DFT results

harmonic transition-state theory on rev-vdW-DF2 gives the reaction Ru(Me-amd)2(CO)2* → Ru(CH3NC(CH3)NCH2)(Me-amd)(CO)2* + H* on Ru(0001) precovered with 4.4 C2H5 per nm² (1.59 nm² cell, Me-amd: N,N'-dimethylacetamidinate) (remark: this method missed its lab check on clean surfaces' barriers; the layer rearranges into a higher form than its reference, and a lower one may exist; the search may have missed a lower arrangement of the layer; may be too fast, as any rise to the separated fragments isn't counted) a log10(k_1/s⁻¹), forward step, T = 200 °C of 9.4, a log10(k_1/s⁻¹), forward step, T = 300 °C of 10.1, a log10(k_1/s⁻¹), forward step, T = 400 °C of 10.6 and a log10 of the reactive sticking coefficient at 300 °C, neglecting site blocking by the layer of 0.0.

harmonic transition-state theory on optB88-vdW//rev-vdW-DF2 gives the reaction CH3C(O)2CHC(CH)O* + O* → CH3C(O)2CHC(C)O* + OH* on Rh(100) (remark: the same calculation in rev-vdW-DF2 missed its lab check on barriers) a 200 °C forward rate constant per site at unit coverages, log10(k/s⁻¹) of 2.1, a 300 °C forward rate constant per site at unit coverages, log10(k/s⁻¹) of 4.0, a 400 °C forward rate constant per site at unit coverages, log10(k/s⁻¹) of 5.3 and a lg(k_rev/s⁻¹) at 300 °C, site-normalised, unit coverages of 3.4.

harmonic transition-state theory on rev-vdW-DF2 gives the reaction IrCp(CO)* → Ir(CO)* + (Cp)* on Ir(100) (remark: this method missed its lab check on barriers; an adsorbate's ring lies on the surface, and has nearly left its metal) a log10(k_1/s⁻¹), forward step, T = 200 °C of 3.5, a log10(k_1/s⁻¹), forward step, T = 300 °C of 5.3 and a log10(k_1/s⁻¹), forward step, T = 400 °C of 6.6.

harmonic transition-state theory on rev-vdW-DF2 gives the reaction Mo(CH2CHCH2)Cp(CO)2* → Mo(CH2CHCH2)Cp(CO)* + CO* on Mo(110) precovered with 9.1 CO per nm² (slab area 1.75 × 10⁻¹⁴ cm² per cell) (remark: this method missed its lab check on clean surfaces' barriers; may be too fast, as any rise to the separated fragments isn't counted) a log10(k_1/s⁻¹), forward step, T = 200 °C of -2.7, a log10(k_1/s⁻¹), forward step, T = 300 °C of 0.2 and a log10(k_1/s⁻¹), forward step, T = 400 °C of 2.2.

harmonic transition-state theory on optB88-vdW//rev-vdW-DF2 gives the dissociation of adsorbed Si3H8 into adsorbed SiH3SiH2 and SiH3 on the Co/Si-terminated CoSi(100) surface bearing 8.5 Cl atoms per nm² (slab area 1.17 × 10⁻¹⁴ cm² per cell) (remark: the same calculation in rev-vdW-DF2 missed its lab check on clean surfaces' barriers; the surface itself rearranges; it may split as it lands; no saddle, and the path may rise further) a log10(k_1/s⁻¹), forward step, T = 200 °C of -14.6, a log10(k_1/s⁻¹), forward step, T = 300 °C of -9.7 and a log10(k_1/s⁻¹), forward step, T = 400 °C of -6.2.

harmonic transition-state theory on rev-vdW-DF2 predicts that the reaction Zr(cyclo[CCHCHCHCH])(N(CH3)2)3* → Zr(N(CH3)2)3* + cyclo[CCHCHCHCH]* on Al-terminated D023-ZrAl3(110) (remark: this method missed its lab check on barriers) has a log10(k_1/s⁻¹), forward step, T = 200 °C of 4.9, a log10(k_1/s⁻¹), forward step, T = 300 °C of 6.2, a log10(k_1/s⁻¹), forward step, T = 400 °C of 7.1 and a lg(k_rev/s⁻¹) at 300 °C, site-normalised, unit coverages of 5.7.

harmonic transition-state theory on rev-vdW-DF2 gives the reaction cyclo[CH(SiCl3)CHCHCHCH]* → (Cp)* + SiCl3* on Si/Ti-terminated Ti5Si3(0001) (remark: this method missed its lab check on barriers; the program warned about an electronic state; only an estimate, as no saddle converged; further bonds break past the saddle) a log10(k_1/s⁻¹), forward step, T = 200 °C of 9.6, a log10(k_1/s⁻¹), forward step, T = 300 °C of 10.3, a log10(k_1/s⁻¹), forward step, T = 400 °C of 10.8, a lg(k_rev/s⁻¹) at 300 °C, site-normalised, unit coverages of -11.9 and a reactive sticking coefficient at 300 °C (log10) of 0.0.

harmonic transition-state theory on r²SCAN+rVV10//rev-vdW-DF2 gives the reaction Ru(dmbd)(CO)3* → Ru(CO)3* + dmbd* on Al-terminated RuAl(100) precovered with 6.2 CH3 per nm² (1.61 nm² cell, dmbd: 2,3-dimethylbutadiene) (remark: the same calculation in rev-vdW-DF2 missed its lab check on clean surfaces' barriers; a lower path may have been missed; DFT didn't follow the whole path; may be too fast, as any rise to the separated fragments isn't counted) a log10(k_1/s⁻¹), forward step, T = 200 °C of -2.8, a log10(k_1/s⁻¹), forward step, T = 300 °C of -0.1, a log10(k_1/s⁻¹), forward step, T = 400 °C of 1.8 and a log10 of the reactive sticking coefficient at 300 °C, neglecting site blocking by the layer of -11.4.